{"formula": "zinc-blende GaP", "sg": "F-43m", "case": "F on P's site, charge +2, F relaxed off the site", "xc": "r2SCAN + T-matrix", "remark": "not checked against measurements; the defect's scattering is probably a little low; a charged defect's resonance can depend on the cell's size", "lowest frequency of resonant phonon scattering, identified from phase shifts, sharp or broad [THz]": 2.5}
{"formula": "GaN", "case": "copper-for-gallium substitution (Cu_Ga), charge state -1, 1 unpaired electron", "xc": "HSE06 (partly with r2SCAN force constants) + T-matrix", "remark": "not checked against measurements; the defect's scattering is probably a little low; a charged defect's resonance can depend on the cell's size; leaves out scattering by the defect's spin or reorientation", "lowest frequency of resonant phonon scattering, identified from phase shifts, sharp or broad [THz]": 2.9}
{"formula": "bixbyite In₂O₃", "case": "scandium-for-indium substitution (Sc_In), In(C2) site, q = +2", "xc": "PBEsol (partly with r2SCAN force constants) + T-matrix", "remark": "not checked against measurements; the defect's scattering is probably a little low; a charged defect's resonance can depend on the cell's size", "lowest frequency of resonant phonon scattering, identified from phase shifts, sharp or broad [THz]": 4.3}
{"formula": "4H-SiC", "sg": "P6₃mc", "case": "iron-for-carbon substitution (Fe_C), 4H, C k site, neutral charge state, off-site Fe (interstitial–vacancy-like)", "xc": "HSE06 (partly with r2SCAN force constants) + T-matrix", "remark": "not checked against measurements; from a small supercell, whose images affect the defect strongly", "lowest frequency of resonant phonon scattering, identified from phase shifts, sharp or broad [THz]": 4.4}
{"formula": "Ge", "case": "substitutional tantalum atom (Ta_Ge), net charge +1, off-centre Ta in the optimised geometry, akin to an interstitial with an adjacent vacancy", "xc": "PBEsol (partly with r2SCAN force constants) + T-matrix", "remark": "not checked against measurements; from a small supercell, whose images affect the defect strongly; the host's gap nearly or wholly closes in this functional; the force constants are rough; sensitive to a small gap between the defect's levels", "lowest frequency of resonant phonon scattering, identified from phase shifts, sharp or broad [THz]": 1.1}
{"formula": "MgO", "case": "copper interstitial (Cuᵢ), q = +1", "xc": "PBEsol (partly with r2SCAN force constants) + T-matrix", "remark": "not checked against measurements; the defect's scattering is probably a little low; a charged defect's resonance can depend on the cell's size; rough, as an atom is too loosely held to be harmonic", "lowest frequency of resonant phonon scattering, identified from phase shifts, sharp or broad [THz]": 1.1}
{"formula": "cubic C", "sg": "Fd3̄m", "case": "substitutional yttrium atom (Y_C), charge state q = 0, spin S = 1/2", "xc": "HSE06 (partly with r2SCAN force constants) + T-matrix", "remark": "not checked against measurements; leaves out scattering by the defect's spin or reorientation; from a small supercell, whose images affect the defect strongly; rough, as an atom is too loosely held to be harmonic", "lowest frequency of resonant phonon scattering, identified from phase shifts, sharp or broad [THz]": 1.5}
{"formula": "cubic BN", "sg": "F4̄3m", "case": "chlorine-for-nitrogen substitution (Cl_N), neutral charge state", "xc": "PBEsol (partly with r2SCAN force constants) + T-matrix", "remark": "not checked against measurements; from a small supercell, whose images affect the defect strongly", "lowest frequency of resonant phonon scattering, identified from phase shifts, sharp or broad [THz]": 10}
{"formula": "monoclinic Ga₂O₃", "case": "niobium-for-gallium substitution (Nb_Ga), Ga_oct site, defect charge +2", "xc": "r2SCAN + T-matrix", "remark": "not checked against measurements; the defect's scattering is probably a little low; a charged defect's resonance can depend on the cell's size", "lowest frequency of resonant phonon scattering, identified from phase shifts, sharp or broad [THz]": 2.7}
{"formula": "zinc-blende GeSi", "sg": "F-43m", "case": "Re on Si's site, ordered model, charge -1", "xc": "PBEsol (partly with r2SCAN force constants) + T-matrix", "remark": "not checked against measurements; the real, disordered material conducts heat much less well", "lowest frequency of resonant phonon scattering, identified from phase shifts, sharp or broad [THz]": 1.8}
{"formula": "InN", "case": "oxygen interstitial (Oᵢ), charge state +1, 1 unpaired electron", "xc": "PBEsol (partly with r2SCAN force constants) + T-matrix", "remark": "not checked against measurements; the defect's scattering is probably a little low; a charged defect's resonance can depend on the cell's size; leaves out scattering by the defect's spin or reorientation; from a small supercell, whose images affect the defect strongly; the host's gap nearly or wholly closes in this functional; rough, as an atom is too loosely held to be harmonic", "lowest frequency of resonant phonon scattering, identified from phase shifts, sharp or broad [THz]": 2.0}
{"formula": "zinc-blende AlP", "sg": "F4̄3m", "case": "oxygen-for-phosphorus substitution (O_P), charge state +1, O relaxed off-center", "xc": "r2SCAN + T-matrix", "remark": "not checked against measurements; the defect's scattering is probably a little low; a charged defect's resonance can depend on the cell's size", "lowest frequency of resonant phonon scattering, identified from phase shifts, sharp or broad [THz]": 6.5}